Calculated properties

Within GFN1-xTB (tight binding), NbMo3Se8 [Pmm2] (remark: doubtful: it relaxed to a cell whose proportions differ from the given one's by over 8%) is found to have a density of states within about 0.4 eV of the Fermi energy of 0.319 states/eV per atom. Within DFT-HSE06, Cr2CN [P4/mmm] is found to have a calculated band-gap energy of 0.00 eV. FeNiCdZn [Pmm2] (-1.2% (001) biaxial strain) was studied in DFT-PBE, where its largest Ni–ligand distance in the first coordination shell equals 3.010 angstrom and its strain perpendicular to the (001) plane equals 1.479 %. Within DFT (LDA), Zr2WTiO8 [Pm] is found to have a net magnetic moment μ of 0.00 μ_B/atom. Mg2CdZnSe4 [P4/mmm] was studied in SevenNet-l3i5 (machine-learned potential), where its C44 equals 30.99 GPa, its Poisson's ratio (Hill) equals 0.300, its polycrystalline longitudinal sound velocity equals 4.498 km/s, its speed of sound (shear waves, polycrystal) equals 2.404 km/s and its Debye temperature Θ_D from the average sound velocity equals 287.8 K. Within DFT-r2SCAN, Ge2Si3 [C2/m] (on the lattice of Sn2Si3) is found to have an average distance from each atom to its closest neighbor of 2.513 angstrom and an average of the 4 shortest interatomic distances from the Ge site of 2.574 angstrom. zinc-blende boron monophosphide was studied in revPBE, where its electron effective mass m* equals 0.32 mₑ. As measured, it has an electron mass of 0.67 m_e (zincblende, 300 K). Within WC, GeSi3C4 [P3m1] (uniaxial [0001] strain of +1.5%, laterally clamped) is found to have an orientationally averaged effective hole mass (harmonic average) of 0.567 mₑ. Within DFT-r2SCAN, KMgScN2 [P-4m2] is found to have an electron effective mass m* of 0.42 mₑ. Within MACE-MPA-0 (machine-learned potential), Ni4CuAl5 [P-6m2] (remark: without LO-TO splitting) is found to have an ω_max(Γ) of 344 cm⁻¹. CeFeRuP2 [I-4m2] was studied in PET-OMat-S (machine-learned potential), where its incompressibility equals 124 GPa. LuTaO4 [P-4m2] was studied in GW (G0W0@PBE) (remark: doubtful), where its calculated band-gap energy equals 2.34 eV. Within DFT (LDA), In2SeS [P3m1] (P = 4.5 GPa) is found to have an electron effective mass m* of 0.09 mₑ. Within PET-OMAD-S+D3(BJ) (machine-learned potential), Sn4S7Se [R3m] is found to have a Voigt–Reuss–Hill shear modulus of 28.88 GPa, a Young's modulus (Voigt–Reuss–Hill average) of 70.79 GPa, a C11 of 83.35 GPa, a C12 of 22.93 GPa, a C13 of 19.63 GPa and a C33 of 96.57 GPa. K2NaCl3 [P-3m1] (-1.2% biaxial strain in the (0001) plane) was studied in HSE06@PBE, where its calculated band-gap energy equals 6.31 eV. Within rev-vdW-DF2, CdZnSSe [P-6m2] (same cell size and shape as PbZnSSe) is found to have an average distance from each atom to its closest neighbor of 2.428 angstrom and an average of the 3 shortest interatomic distances from the Cd site of 2.447 angstrom. Ti3Ta2Nb2N7 [R3m] (at 3 GPa) was studied in rSCAN, where its V/N equals 10.1 A^3/atom. Within DFT-PBE, Mo6IrPt [Pm-3] (strained +2.25% in shear between [110] and [001]) is found to have a calculated band-gap energy of 0.00 eV. An atomically thin sheet of Hf6S10TeSe (+3% equibiaxial in-plane strain) was studied in DFT-HSE06, where its calculated smallest valence-to-conduction band gap at the same k-point equals 1.777 eV. Within GW (G0W0@PBE), Bi2Te3 (dibismuth tritelluride) [R-3m] is found to have a calculated smallest valence-to-conduction band gap at the same k-point of 0.461 eV. As measured, it has a smallest direct gap of 0.18 eV. Within DFT-PBE, Ge3Si3N8 [Pm] is found to have a V/N of 11.7 A^3/atom. Within DFT-PBEsol, Zn3SSe2 [I-4m2] (-3% uniaxial strain along [001]) is found to have a lowest optical phonon frequency at Γ (imaginary shown as negative) of 65.39 cm⁻¹. SrRuO3 (monostrontium ruthenate) [Imma] (-3% (001) biaxial strain) was studied in CHGNet 0.3.0 (machine-learned potential), where its strain energy equals 12.70 meV per atom and its mean biaxial stress (tension positive) equals -5.523 GPa. YNbO4 (yttrium orthoniobate) [P2/c] was studied in DFT-PBE, where its orientationally averaged effective hole mass (harmonic average) equals 1.755 mₑ.